Computed values

When GePd2Si3W3 [Fmm2, #42] is calculated with DFT (PBE) (remark: doubtful: the cell and its end members may not have kept one structure), the ΔH_mix relative to WGeSi (I4mm) and WPdSi (I4mm) is 126.1 meV atom⁻¹.